Task: estimate the r²SCAN+rVV10 result for MoO2Cl2 adsorbed on a full inhibitor layer of thiophene (bound by thiophene → C4H3S* + ½ H2; 3.9 per nm²) on bare TiN(100) (1.78 nm² cell).
Answer: minimum Mo(molecule)–S(inhibitor) distance 2.64 angstrom, shortest distance from the molecule's O to the surface's Ti 1.81 angstrom, precursor Mo height above the top non-hydrogen atom of the undisturbed layer -0.8 angstrom and Bader net charge of the adsorbate -0.71 e